First-principles data

At the r2SCAN meta-GGA level, an In atom (neighbours O at 2.04, 2.20, 2.21, 2.35 and 2.43 Å; H at 1.89 Å; nearest metal Zn at 3.18 Å; 1.89 Å from the defect) at an O vacancy holding one H (charge +1; as H on metal; the missing O was bonded to 3 In and 1 Zn; nearest metals Zn at 1.6 Å, In at 2.1 Å, In at 2.6 Å, Zn at 3.0 Å and In at 3.0 Å) in amorphous In-Ga-Zn oxide (In:Ga:Zn = 5:1:3) (remark: not checked against measurements; a learned potential made the glass; without the cell's charged background, about 0.2 eV higher per unit of positive charge; with the core hole its sign may differ) shows an In 1s binding energy shift in the initial-state approximation, relative to the In mean in the pristine film of 0.36 eV and an initial-state In 1s core-level shift (CLS) from the same atom's binding energy in the pristine structure of 0.43 eV.
At the r2SCAN meta-GGA level, an In atom (bonded to 5 O; 3.88 Å from the defect) at an O vacancy holding one H (charge +1; as H on metal; the missing O was bonded to 1 In, 1 Ga and 1 Zn; nearest metals Ga at 1.7 Å, Zn at 2.0 Å, In at 2.3 Å, Ga at 2.8 Å and Ga at 3.3 Å) in amorphous InGaZnO4 of low density (5.53 g/cm³) (remark: not checked against measurements; a learned potential made the glass; includes a lasting rearrangement of the glass; without the cell's charged background, about 0.2 eV higher per unit of positive charge; with the core hole its sign may differ) shows an In 1s binding energy shift in the initial-state approximation, relative to the In mean in the pristine film of 0.09 eV and an initial-state In 1s core-level shift (CLS) from the same atom's binding energy in the pristine structure of 0.20 eV.
According to r2SCAN meta-GGA, an In atom (bonded to 5 O; 3.51 Å from the defect) at interstitial H (charge -1; as H on metal; nearest metals In at 1.8 Å, In at 2.2 Å, In at 2.8 Å, In at 3.4 Å and In at 3.5 Å) in amorphous In2O3 (remark: not checked against measurements; a learned potential made the glass; usually not the lowest form at this charge; without the cell's charged background, about 0.2 eV higher per unit of positive charge; with the core hole its sign may differ) has an In 1s binding energy shift in the initial-state approximation, relative to the In mean in the pristine film of 0.15 eV and an initial-state In 1s core-level shift (CLS) from the same atom's binding energy in the pristine structure of -0.05 eV.
At the r2SCAN meta-GGA level, an In atom (bonded to 5 O; 2.92 Å from the defect) at interstitial H (charge -1; as a hydroxyl; nearest metals Ga at 2.4 Å, In at 2.6 Å, In at 2.6 Å, Ga at 2.8 Å and In at 2.9 Å) in a-In-Ga-O (cation ratio In:Ga = 2:1) (remark: not checked against measurements; a learned potential made the glass; metals trap two of the electrons, and in HSE06 such forms are almost never as stable as charge +1; without the cell's charged background, about 0.2 eV higher per unit of positive charge; with the core hole its sign may differ) shows an In 1s binding energy shift in the initial-state approximation, relative to the In mean in the pristine film of 0.55 eV and an initial-state In 1s core-level shift (CLS) from the same atom's binding energy in the pristine structure of 0.21 eV.
At the r2SCAN meta-GGA level, an In atom (bonded to 6 O; 2.97 Å from the defect) at interstitial H (charge -1; as H on metal; nearest metals In at 1.9 Å, In at 1.9 Å, In at 2.4 Å, Zn at 2.7 Å and In at 3.0 Å) in amorphous multicomponent oxide with In, Ga and Zn cations in a mole ratio of 10:1:1 (remark: not checked against measurements; a learned potential made the glass; usually not the lowest form at this charge; without the cell's charged background, about 0.2 eV higher per unit of positive charge; with the core hole its sign may differ) shows an In 1s binding energy shift in the initial-state approximation, relative to the In mean in the pristine film of -0.46 eV and an initial-state In 1s core-level shift (CLS) from the same atom's binding energy in the pristine structure of -0.07 eV.
According to r2SCAN meta-GGA, an In atom (bonded to 6 O; to 5 O without the defect; 3.84 Å from the defect) at interstitial H (charge -1; as H on metal; nearest metals Zn at 1.6 Å, Zn at 1.7 Å, In at 2.9 Å, In at 3.1 Å and Zn at 3.3 Å) in amorphous In-Ga-Zn oxide (In:Ga:Zn = 2:1:3) (remark: not checked against measurements; a learned potential made the glass; usually not the lowest form at this charge; without the cell's charged background, about 0.2 eV higher per unit of positive charge; with the core hole its sign may differ) has an In 1s binding energy shift in the initial-state approximation, relative to the In mean in the pristine film of -0.04 eV and an initial-state In 1s core-level shift (CLS) from the same atom's binding energy in the pristine structure of -0.12 eV.
At the r2SCAN meta-GGA level, an In atom (bonded to 5 O; 3.53 Å from the defect) at an O vacancy holding one H (charge -1; as H on metal; the missing O was bonded to 2 In and 2 Zn; nearest metals Zn at 1.8 Å, In at 2.0 Å, Zn at 2.3 Å, In at 2.7 Å and In at 3.7 Å) in amorphous multicomponent oxide with In, Ga and Zn cations in a mole ratio of 5:1:6 (remark: not checked against measurements; a learned potential made the glass; it may ionize in a larger cell; metals trap two of the electrons, and in HSE06 such forms are almost never as stable as charge +1; without the cell's charged background, about 0.2 eV higher per unit of positive charge; with the core hole its sign may differ) shows an In 1s binding energy shift in the initial-state approximation, relative to the In mean in the pristine film of 0.12 eV and an initial-state In 1s core-level shift (CLS) from the same atom's binding energy in the pristine structure of 0.15 eV.
At the r2SCAN meta-GGA level, an In atom (bonded to 6 O; 3.04 Å from the defect) at interstitial H (charge -1; as a hydroxyl; nearest metals Zn at 2.5 Å, Ga at 2.6 Å, In at 2.8 Å, In at 2.9 Å and In at 3.0 Å) in amorphous multicomponent oxide with In, Ga and Zn cations in a mole ratio of 2:3:1 (remark: not checked against measurements; a learned potential made the glass; metals trap two of the electrons, and in HSE06 such forms are almost never as stable as charge +1; includes a lasting rearrangement of the glass; without the cell's charged background, about 0.2 eV higher per unit of positive charge; with the core hole its sign may differ) shows an In 1s binding energy shift in the initial-state approximation, relative to the In mean in the pristine film of 0.11 eV and an initial-state In 1s core-level shift (CLS) from the same atom's binding energy in the pristine structure of 0.20 eV.